First-principles data

Crystal  Space group  Case  Functional  Result
AlB3P2As2  P3m1, #156  (0001) biaxial strain, ε_∥ = +2%, ε_⊥ = 0  HSE  lowest optical phonon at the zone centre (negative if imaginary) 75.69 cm⁻¹
Au2ZnGeS4  I-4  -  HSE  theoretical band gap 1.0 eV
BaY2O4  Cmcm, #63  -  r²SCAN  volume 16 Å³/atom
Ti3Si  Cmcm, #63  -  GGA-PBEsol  density of states within about 0.2 eV of the Fermi level 0.898 states/eV per atom